First-principles data

A (10-10)-oriented surface of CuAu2Sr in R-3m (thickness t = 3.8 Å) was studied in r²SCAN+SOC, where its WF equals 4.51 eV.
Within rVV10, a (010)-oriented surface of Al2Ca3Si2 in Immm (thickness t = 11.1 Å) is found to have a WF of 3.62 eV.
A (001)-oriented film of Al3Fe4 (film thickness ~10 Å, {100}-oriented with respect to the parent cubic axes) was studied in r2SCAN, where its WF equals 3.65 eV.
Within SOGGA, a (110)-oriented surface of Ni2CoFe2Mn in P4/mmm (thickness t = 5.2 Å) is found to have a WF of 4.68 eV.
A (110)-oriented surface of Al4NiSc in P2_1/m (thickness t = 7.6 Å) was studied in AM05, where its WF equals 3.70 eV.
A (101)-oriented surface of AlMn2 in I4/mmm (thickness t = 10.5 Å) was studied in LDA (remark: doubtful), where its WF equals 4.42 eV.
A (100)-oriented surface of Mo3Ta in P4/nmm (thickness t = 9.5 Å) was studied in PBEsol, where its WF equals 4.09 eV.
A (10-10)-oriented surface of PdGdSb in P6_3mc (thickness t = 3.9 Å) was studied in PBEsol, where its WF equals 4.43 eV.